{"formula": "O-covered Cu(100) surface", "case": "O areal density 5.1 atoms nm⁻²", "xc": "RPBE on rescaled rev-vdW-DF2 geometries", "remark": "the same calculation in rev-vdW-DF2 missed its lab check on pure metals", "mean adsorption energy per O atom (O taken from gaseous H2O minus H2, negative if exothermic) [eV]": 0.77}
{"formula": "HfZrO4", "sg": "Pc", "case": "Ta on Hf's site next to Y on Hf's site, polar orthorhombic phase, Hf and Zr in alternate (001) planes, charge 0, atom: O with 1 Ta at 1.89 Å, 1 Zr at 2.24 Å and 1 Y at 2.33 Å, 1.9 Å from the defect", "xc": "HSE06 ΔSCF on r2SCAN geometries", "remark": "such values missed their lab check", "core-level O 1s binding-energy shift (relative to the same site in the perfect crystal) [eV]": 0.36, "core-level O 1s binding-energy shift (relative to the mean over O's sites in the perfect crystal) [eV]": 0.12}
{"formula": "ZnO (zinc monoxide)", "case": "N–Zn complex (N_O–Znᵢ), charge +1, C1 symmetry, further mode above the host's phonon bands: the highest of 2, largest on an O with 4 Zn as neighbours", "xc": "r2SCAN meta-GGA", "harmonic wavenumber [cm-1]": 629}
{"formula": "hexagonal VN (vanadium(III) nitride)", "sg": "P-6m2, no. 187", "case": "Sn diffusion via vacancies, substituting for N, as a complex with a vacant N site", "xc": "PBEsol on r2SCAN geometries", "remark": "the same calculation in r2SCAN missed its lab check; a structure wasn't relaxed in its final electronic state; an upper bound", "activation energy of diffusion at a fixed vacancy concentration [eV]": 2.92}